Calculated properties

clean tungsten (110) surface, HfCl4 adsorbed on a full inhibitor layer of pentanenitrile (bound by BuCN → C5H8N* + ½ H2; 2.7 per nm²), 1.48 nm² surface unit cell | optB88-vdW//r²SCAN+rVV10 (remark: not checked against measurements; it binds more strongly between the inhibitors) | molecular adsorption energy, E(surface + molecule) − E(surface) − E(molecule): -0.63 eV
clean ruthenium (0001) surface, bis(ethylcyclopentadienyl)ruthenium adsorbed on a full inhibitor layer of HCOOH (bound by HCOOH → CHO2* + ½ H2; 7.6 per nm²), less one molecule per cell,, 1.57 nm² surface unit cell | rev-vdW-DF2//r²SCAN+rVV10 (remark: not checked against measurements) | molecular adsorption energy, E(surface + molecule) − E(surface) − E(molecule): -0.74 eV